{"compound": "bare monoclinic HfO2(001)", "system": "surface Hf atom (bonded to 5 O, and to O of the adsorbate; 0.7 Å below the adsorbate-free surface's top heavy atom) beside reacted MoO2Cl2 (split into ClMoO2 (on Hf and O) and Cl (on Hf)), coverage 0.95 per nm²", "method": "HSE06 ΔSCF on r2SCAN+rVV10 geometries", "remark": "its lab check passed, but had no case like this; the surface is metastable, as it has a lower form; other products may be lower; less sure for a transition metal in a compound", "XPS chemical shift of Hf 4f7/2 from the substrate component [eV]": -0.13}